{"compound": "CdPbP2", "space_group": "#115", "method": "PBEsol", "remark": "without LO-TO splitting", "top zone-centre optical mode [1/cm]": 291}
{"compound": "Li4UO5", "space_group": "I4/m", "system": "+0.75% biaxial strain in the (001) plane", "method": "r2SCAN", "remark": "without LO-TO splitting", "top zone-centre optical mode [1/cm]": 712}
{"compound": "Ag3P", "space_group": "#221", "method": "PBEsol", "remark": "without LO-TO splitting", "top zone-centre optical mode [1/cm]": 371}
{"compound": "CaCdMo2O8", "space_group": "#82", "method": "SevenNet-l3i5 (machine-learned potential)", "remark": "without LO-TO splitting", "top zone-centre optical mode [1/cm]": 830}